DFT results

1. non-crystalline SiO2 bearing 4.1 fluorine atoms per nm², etch step (*O)SiF3 + HF(g) + NH3(g) → *OH + NH3(g) + SiF4(g) (HF breaking the last Si-O back bond, with NH3 as the proton's relay; once the site has reacted with 2 HF), at the Si that starts bonded to F at 1.56, F at 1.57, F at 1.57 and O at 1.60 Å, whose 1.60 Å bond breaks, 1.45 nm² cell: r2SCAN+rVV10 (remark: not checked against measurements; a proton is already shared or passed in the adsorbed state; one patch of a glass that a learned potential made; one site of one small amorphous model; the surface is metastable, as it has a lower form) coadsorption energy E_coads of both reactant molecules (negative = bound) -1.50 eV
2. β-Si3N4(0001) surface with 6.0 Si-H and 6.0 NH groups per nm², etch step (*N)2(*NH)SiH + HF(g) + HF(g) → (*N)2(*NH)SiF + HF(g) + H2(g) (HF replacing H, with a second HF as the proton's relay), 1.50 nm² cell: HSE06-D3(BJ)//r2SCAN+rVV10 with a ωB97M-V cluster correction (remark: not checked against measurements) coadsorption energy E_coads of both reactant molecules (negative = bound) -0.86 eV, ΔE_rxn with reactants and products at infinite separation -1.52 eV, reaction energy from separated reactants to adsorbed products -1.94 eV, desorption energy E_des of both gas-phase products 0.42 eV
3. slab of Si(100)-(2×1) with one NH2 and one H bonded to every dimer, NH2 lining one side of the row and H the other, etch step (*Si)2(*SiH)Si(NH2) + HF(g) + HF(g) → (*Si)2(*SiH)SiF + HF(g) + NH3(g) (HF replacing NH2, with a second HF as the proton's relay), 1.18 nm² cell: HSE06-D3(BJ)//r2SCAN+rVV10 with a ωB97M-V cluster correction (remark: not checked against measurements) coadsorption energy E_coads of both reactant molecules (negative = bound) -1.52 eV, ΔE_rxn with reactants and products at infinite separation -0.81 eV, reaction energy from separated reactants to adsorbed products -1.40 eV, desorption energy E_des of both gas-phase products 0.59 eV